Calculated properties

Calculations on FeTaTe3 in P21/m with r2SCAN+rVV10 (remark: may be too low, without LO-TO splitting) yield a highest phonon frequency of 269 cm-1.